Simulation summary

| Crystal | Case | Functional | Remark | N↑ − N↓ summed over all Au atoms [electrons] | N↑ − N↓ summed over all Fe atoms [electrons] | N↑ − N↓ summed over all Si atoms [electrons] |
|---|---|---|---|---|---|---|
| Si | defect pair of an iron interstitial and a substitutional gold impurity (Fe(i)–Au(Si)), charge state -1, S = 2, approximately Cs symmetry | hybrid DFT (HSE06) | the ground state is unsure | 0.12 | 3.00 | 0.89 |